Calculated properties

compound, symmetry, method, hole mass in the lightest direction [mₑ], hole mass in the heaviest direction [mₑ], distance from the holes' edge to the other spin's [eV], holes' distance to the next band at their edge [eV]
ordered Mg0.5Cd0.5Se, Pna2_1, r2SCAN+rVV10, 1.55, 1.59, 0.00, 0.01